With DFT-r2SCAN, we obtain for orthorhombic Pd2Cu5Ga (041) (No. 55) an E_surf of 1.46 J/m2.
With HSE06, intrinsic part, bands filled at 300 K, we obtain for rock-salt tantalum carbide a spin Hall conductivity (HSE06) of -246 ħ/e S/cm and a HSE06 intrinsic SHC for a spin current polarized along its flow direction of 0 ħ/e S/cm.
With DFT-r2SCAN, we obtain for monoclinic Cd5ZnO6 (No. 12) a shear elastic modulus of 55 GPa and a Young's modulus of elasticity of 146 GPa.
With DFT-r2SCAN, we obtain for monoclinic La7Rh5 (No. 12) a mean atomic volume of 27.7 Å³ per atom.
With a thermal average over PBEsol's bands (fitted to HSE06's), we obtain for MgGeAs2 (I-42d) a conduction-band conductivity mass m*σ based on HSE06 band energies of 0.116 m₀.
With DFT-r2SCAN, we obtain for cubic MnFeCo2 (No. 225) a mean atomic volume of 11.5 Å³ per atom.
With linear response in r2SCAN, we obtain for orthorhombic Ba2Zn3In5 (No. 72) an electron-phonon coupling constant of 0.49.
With an optimally tuned hybrid with spin-orbit coupling, we obtain for orthorhombic copper barium tin selenide (No. 40) a computed energy band gap of 1.83 eV. In experiments on it, the band gap is 1.72 eV (orthorhombic).
With DFT-r2SCAN, we obtain for VZnAl2 (I4/mmm) a net spin moment of 0.24 Bohr magnetons per atom.
With r2SCAN+D4, we obtain for monoclinic W2O3I4 (No. 12) (remark: the magnetic order is undecided) a net spin moment of 0.03 Bohr magnetons per atom.
Calculations on tetragonal Cu2BeSnTe4 (No. 82) with r2SCAN's bands fitted to HSE06's (with spin-orbit coupling) yield an input bandgap (HSE06+SOC) of 0.57 eV.
With DFT-r2SCAN, we obtain for tetragonal MgGa2SiN4 (No. 121) a lattice thermal conductivity along the a axis at 300 K from the Boltzmann transport equation with r2SCAN of 88.93 W/m-K, a lattice thermal conductivity along the b axis at 300 K (BTE, r2SCAN) of 88.93 W/m-K, a κL,c(300 K) from DFT (r2SCAN) + phonon BTE of 80.91 W/m-K, a κ-weighted median phonon MFP (r2SCAN, BTE, 300 K) of 296.4 nm, a Tr(κL)/3 of the isotopically pure material at 300 K (BTE, r2SCAN functional) of 92.17 W/m-K and a relative weight of four-phonon processes in the scattering of heat-conducting phonons at 300 K (r2SCAN Boltzmann transport) of 2.0 %.
With r2SCAN0, we obtain for monoclinic NaAg2GaF6 (No. 14) a net spin moment of 0.00 Bohr magnetons per atom.
With DFT-r2SCAN, we obtain for orthorhombic CuPdSbS3 (No. 19) a bulk modulus B0 of 55 GPa.
With the Boltzmann equation for a metal (r2SCAN, scaled by Ziman's formula, with PBEsol's spin-orbit correction), we obtain for tetragonal ZrTaN (No. 129) an electron-phonon resistivity at 77 K in the Ziman approximation of 2.55 μΩ-cm.
Calculations on monoclinic CaBiTaO5 (No. 4) with r2SCANh yield an ε(0) of 25.7.
With Boltzmann equation in PET-MAD, on a structure that the potential relaxed and DFT didn't, we obtain for cubic indium antimonide (No. 216) (temperature: 300, grain: 20) a relative coherence contribution to the lattice thermal conductivity at 300 K (BTE, machine-learned potential) of 1.16 %, a four-phonon scattering rate normalized to the total rate for heat-carrying phonons at 300 K (BTE with MLP force constants) of 20.1 %, a mean free path above which phonons carry half of the heat at 300 K (Boltzmann transport, machine-learned potential) of 295.0 nm, a lattice contribution to the a-axis thermal conductivity at 300 K (MLFF + BTE) of 16.45 W/m-K, a κph,b (300 K, MLIP + BTE) of 16.45 W/m-K and a c-axis κ_lat at 300 K from Boltzmann transport with a machine-learned force field of 16.45 W/m-K. Measurements on InSb (F-43m) find a thermal conductivity of 0.16 W/(cm K), or 16 W/(m K) (300 K, lattice part, n-type) and a thermal conductivity of 18 W/(m K) (1e+17 carriers per cm³, 273 K, n-type).
With r2SCANh, we obtain for monoclinic Li2TiV2O6 (No. 12) a net spin moment of 0.00 Bohr magnetons per atom.
With harmonic phonons in HSE06 (with PBEsol+U's Born charges), we obtain for orthorhombic perovskite CaVO3 an rms vibrational amplitude of oxygen along a single axis at 298 K with the HSE06 hybrid functional of 0.078 Å and a centroid of the O partial phonon DOS (HSE06) of 423 cm⁻¹.
Calculations on tetragonal YPt7Al2 (No. 139) with r2SCAN+rVV10 yield a mean atomic volume of 16.4 Å³ per atom.
With DFT-r2SCAN, we obtain for hexagonal Ba5Nb3O13 (No. 176) a formation energy per atom of -3.04 eV atom⁻¹.
Calculations on sphalerite (zinc sulphide) with DFT-r2SCAN yield a lattice thermal conductivity along the a axis at 300 K from the Boltzmann transport equation with r2SCAN of 36.06 W/m-K, a lattice thermal conductivity along the b axis at 300 K (BTE, r2SCAN) of 36.06 W/m-K, a κL,c(300 K) from DFT (r2SCAN) + phonon BTE of 36.06 W/m-K, a κ-weighted median phonon MFP (r2SCAN, BTE, 300 K) of 289.8 nm, a Tr(κL)/3 of the isotopically pure material at 300 K (BTE, r2SCAN functional) of 40.58 W/m-K and a relative weight of four-phonon processes in the scattering of heat-conducting phonons at 300 K (r2SCAN Boltzmann transport) of 18.6 %. When it is measured, the thermal conductivity is 26.6 W/(m K) (cubic, single crystal, 298 K) and the thermal conductivity is 27 W/(m K) (m-ZnS grade).
With DFT-r2SCAN, we obtain for LiNbO3-type FeInO3 a net spin moment of 0.00 Bohr magnetons per atom.
Calculations on triclinic In5SnSb3Te (No. 1) with HSE06 with spin-orbit coupling where it matters, over all directions yield an average electron effective mass of 0.02 m₀.